DFT results

## fluorinated monoclinic HfO2(-111), with 18.3 F per nm², reaction Hf* + 4 F* + 2 Hacnac(g) → Hf vacancy + HfF2(acnac)2(g) + 2 HF(g) (acnac = 4-iminopent-2-en-2-olate) at a top Hf atom (originally bonded to already come out onto the surface, 6.3 Å from its site, and has 6 F), in a rebuilt form of the surface, 1.31 nm² cell
ωB97M-V//r²SCAN+rVV10 results
remark: r2SCAN+rVV10 missed its lab check on which materials etch; the surface has many rebuilt forms, and lower ones may exist; the surface is metastable, as it has a lower form
energy of the overall reaction per atom removed: 2.56 eV

## bulk solid phase of AlF3 (R-3c), etch reaction AlF3(s) + 2 H(Me2amd)(g) → AlF(Me2amd)2(g) + 2 HF(g) (Me2amd = N,N'-dimethylacetamidinate)
HSE06-D3(BJ)//r²SCAN+rVV10 results
remark: only r2SCAN+rVV10 has a lab check's verdict
energy of the overall reaction per atom removed: 3.20 eV

## bare amorphous Al2O3, reaction Al* + 3 HCl(g) + 2 PMe3(g) → Al vacancy holding 3 H + AlCl3(PMe3)2(g) at a top Al atom (originally bonded to 3 O), 1.11 nm² cell
HSE06-D3(BJ)//r²SCAN+rVV10 results
remark: not checked against measurements; one patch of a glass that a learned potential made
energy of the overall reaction per atom removed: -4.64 eV

## LaF3 (0001), reaction La* + 3 F* + 3 SiI4(g) → La vacancy + LaI3(g) + 3 SiFI3(g) at a top La atom (originally bonded to 9 F), 1.33 nm² supercell
r²SCAN+rVV10 results
remark: this method missed its lab check on which materials etch
energy of the overall reaction per atom removed: 4.81 eV

## HfF4(100), reaction Hf* + 4 F* + 3 Sn(acac)2(g) → Hf vacancy + HfF(acac)3(g) + 3 SnF(acac)(g) at a top Hf atom (originally bonded to 6 F), 1.52 nm² cell
ωB97M-V//r²SCAN+rVV10 results
remark: r2SCAN+rVV10 missed its lab check on which materials etch
energy of the overall reaction per atom removed: 2.68 eV

## fluorinated bixbyite In2O3(111), with 3.4 F per nm², reaction In* + 3 F* + 2 HBr(g) → In vacancy + InFBr2(g) + 2 HF(g) at a top In atom (originally bonded to 3 O and 3 F), 1.78 nm² cell
rev-vdW-DF2//r²SCAN+rVV10 results
remark: r2SCAN+rVV10 missed its lab check on which materials etch
energy of the overall reaction per atom removed: 3.89 eV